DFT results

compound	symmetry	case	functional	remark	hole mass (harmonic mean over directions) [m_e]
Au2SrGeS2Se2	P21212	P21212 ordering, 54% unlike pairs	r2SCAN	-	0.659
Mo3WS2Te6	Imm2	+0.5% equibiaxial strain in (010)	MS2	doubtful	1.445